| Crystal | System | Theory | Remark | Result |
|---|---|---|---|---|
| bare Ru(0001) surface | surface Ru atom (bonded to 9 Ru, and to Al of the adsorbate; level with the adsorbate-free surface's top heavy atom; one of 2 alike) beside reacted AlMeCl2 (split into CH3AlCl (on Ru) and Cl (on Ru)), coverage 0.99 per nm² | PBEsol ΔSCF on r2SCAN+rVV10 geometries | its lab check passed, but had no case like this; other products may be lower | ruthenium 3d5/2 electron binding energy below the Fermi level after calibration against a single experimental peak 279.48 eV; E_B(Ru 3d5/2) − E_B(substrate Ru 3d5/2) -0.51 eV |
| bare RuAl(110) | surface Ru atom (bonded to 6 Al and 4 Ru, and to C of the adsorbate; 0.1 Å above the adsorbate-free surface's top heavy atom) beside intact adsorbed Mo(CO)6, coverage 1.00 per nm² | RPBE ΔSCF on r2SCAN+rVV10 geometries | its lab check passed, but had no case like this; its calibration, in a metal, may not carry over; at best metastable, as a reacted form is lower | ruthenium 3d5/2 electron binding energy below the Fermi level after calibration against a single experimental peak 279.21 eV |